DFT results

* TaMo5Rh2 (No. 115): r2SCAN+SOC (remark: doubtful) near-Fermi-level density of states (DOS, window half-width ≈ 0.2 eV) 1.083 states/eV per atom
* CaYCu2Ge2 (P-3m1): HSE06 hybrid DFT elastic stiffness coefficient c33 74.44 GPa, elastic stiffness coefficient c44 44.52 GPa, Voigt-Reuss-Hill Poisson ratio ν_VRH 0.229, polycrystalline longitudinal sound velocity 4.827 km/s, polycrystalline transverse sound velocity 2.863 km/s, θD from the mean sound velocity 348.9 K
* ScGaF6 (No. 148): DFT (PBEsol) electron effective mass 1.21 m0
* TiMnRhPb (F-43m): HSE06 hybrid DFT ΔEf 0.06 eV per atom
* barium nickelate (No. 186), +2% isotropic strain within the (0001) plane: PET-OMat-S (machine-learned potential) E_strained − E_unstrained 6.320 meV/atom, average in-plane stress (tensile positive) 3.530 GPa
* t-hafnium dioxide, -1.2% isotropic strain within the (100) plane: rev-vdW-DF2 E_strained − E_unstrained 3.556 meV/atom, average in-plane stress (tensile positive) -3.900 GPa
* ordered In0.5Ga0.5Sb0.75As0.25 (No. 156), +1.5% isotropic strain within the (0001) plane: r2SCAN meta-GGA (remark: without LO-TO splitting) ω_max(Γ) 214 cm-1
* ordered ZrSiTe0.5Se0.5 (No. 99), +2% isotropic strain within the (110) plane: LAK near-Fermi-level density of states (DOS, window half-width ≈ 0.2 eV) 0.153 states/eV per atom
* In2Al2PAs3 (P3m1): SCAN calculated band gap Eg 0.86 eV
* IO2F (Cc): QSGW calculated minimum vertical band gap 5.085 eV
* SrGdO4 (Cm): PBEsol+SOC (remark: doubtful: the cells may be in different spin or electronic states, so their differences needn't come from the stated change) net magnetization 0.99 μB per atom
* CdBi2HfO6 (No. 146): r2SCAN meta-GGA ΔEf -1.99 eV per atom
* SrAsH (No. 11): ωB97X calculated band gap Eg 5.45 eV
* zinc cyanamide (No. 122), -1.5% [110] uniaxial strain: HSE06 hybrid DFT calculated minimum vertical band gap 5.262 eV, E_strained − E_unstrained 0.548 meV/atom, axial stress under uniaxial loading (tensile positive) -0.886 GPa
* TiNbSi3C5 (No. 156): r2SCAN meta-GGA (remark: without LO-TO splitting) ω_max(Γ) 807 cm-1
* VRuNi2 (No. 123): r2SCAN meta-GGA lowest zone-center optical phonon frequency (negative if imaginary) 149.8 cm-1